First-principles data

crystal & theory & remark & energy of Ti in the substitutional position above its ground-state configuration there [eV] & E(Ti_Cu + V_Cu pair) − E(most stable Ti state there) [eV] \\
\hline
titanium diffusing along a symmetric Σ3 (111)[1-10] tilt boundary in FCC copper & DFT (PBEsol) & the same calculation in r2SCAN missed its lab check & 0.00 & 1.18 \\